DFT results

PBEsol+D3(BJ) run on Cs2AgCl7 (I4/mmm) finished: effective mass of electrons = 0.65 m_0